## CrCo2Al [Fm-3m], +2% biaxial strain in the (001) plane
HSE results
remark: doubtful: the cell isn't fully relaxed
density of electronic states g(E) within roughly 0.2 eV on either side of the Fermi level: 0.428 states/eV per atom
spin polarization near E<sub>F</sub>: 16.40 %
largest atomic spin magnetic moment: 3.202 μ_B
strain energy E<sub>s</sub>: -29.83 meV per atom
mean in-plane stress (negative in compression): -6.524 GPa

## AlPt<sub>3</sub> [Pm-3m, no. 221], biaxially strained by +0.8% in the (110) plane
r²SCAN-L results
density of electronic states g(E) within roughly 0.2 eV on either side of the Fermi level: 0.731 states/eV per atom
Fermi-surface average of v<sub>F</sub>: 3.802 10⁵ m/s
strain energy E<sub>s</sub>: 2.206 meV per atom
mean in-plane stress (negative in compression): 2.947 GPa